Computed values

Within rev-vdW-DF2//r2SCAN+rVV10, the reaction GeCl2(g) → GeCl2* (addition to dangling bonds; the Ge atom bridges the two sites) at two bonded surface atoms (bare Si and bare Si) on otherwise hydrogen-terminated Si(110) surface (lateral cell area of 1.25 nm²) (remark: r2SCAN+rVV10 missed its lab check on barriers; a barrierless path may exist; a lower path may exist) is found to have an activation barrier (from the adsorbed state) of 0.14 eV, a transition-state energy (relative to the separated reactants) of -0.74 eV and a reverse barrier of 0.39 eV.